First-principles data

When the (10-12) surface of Sc2Pd3Ga in P-3m1 is calculated with r2SCAN, the work function is 3.85 eV. When the (310) surface of Sc5SiSe4 in I4/m is calculated with r2SCAN, the surface energy is 0.63 J/m². When Sc2Zr2N3 in C2/m is calculated with r2SCAN, the magnetic moment is 0.00 μB per atom. When La3SiN in Pnma (wavelength: 1550, thickness: 10) is calculated with PBEsol, the least plasma energy over polarisations is 2.12 eV, the ratio of the second-greatest to the greatest of the three principal plasma energies is 0.81, the reflectance at 1550 nm is 64 %, the plasmonic quality −ε1/ε2 at 1550 nm is 0.23, the lightness L* is 76 and the redness a* is 1. We ran r2SCAN on Ba2RhZn in P63/mmc and found that its phonon-limited resistivity at 300 K along the best direction in r2SCAN, with any correction for spin-orbit coupling is 51.57 μΩ cm. We ran r2SCAN on the (100) surface of Cs12Rb3Au4 in Im-3m and found that its surface energy is 0.09 J/m². We ran r2SCAN on Mn6Ga2C in P4/mmm and found that its magnetic moment is 0.56 μB per atom. We ran r2SCAN on Ti4CO in I-4m2 and found that its magnetic moment is 0.00 μB per atom. We ran r²SCAN+rVV10 on the (0001) surface of ordered GaTe0.25Se0.75 in P63mc and found that its surface energy is 0.13 J/m². When Cd2SnSiAs4 in I-4 is calculated with HSE06 with spin-orbit coupling where it matters, over all directions, the electron effective mass is 0.07 electron masses. We ran r2SCAN on LaInO in P4/nmm and found that its bulk modulus is 57 GPa. We ran Boltzmann equation in r²SCAN+U on LiNiVO4 in Imma and found that its share of the lattice thermal conductivity that is tunnelling between modes at 300 K by the Boltzmann equation in r2SCAN+U is 5.49 % and its mean width of the phonons, as a share of their frequency, at 300 K by the Boltzmann equation in r2SCAN+U is 2.49 %. We ran AMSET without the carriers' screening of phonons (r²SCAN's bands fitted to HSE06's, with spin-orbit coupling) on Na2GeO3 in Cmc21 and found that its share of polar phonons in the pure crystal's scattering of electrons at 900 K is 96 %, its ratio of the best axis's peak power factor with electrons at 900 K by AMSET to the worst axis's at that doping is 1.1, its peak power factor with electrons at 900 K by AMSET along the best axis is 2.0 μW/(cm K²), its conductivity with 10¹⁹ electrons per cm³ at 900 K by AMSET is 9 S/cm and its mobility with 10¹⁹ electrons per cm³ at 900 K by AMSET is 6 cm²/(V s). When the (130) surface of CaV4O6 in Cmcm is calculated with r2SCAN, the surface energy is 1.17 J/m². When ZrTi2 in P6/mmm is calculated with r2SCAN, the formation energy is 0.03 eV per atom. We ran r2SCAN on Ag3PS4 in Pmn21 and found that its bulk modulus is 44 GPa.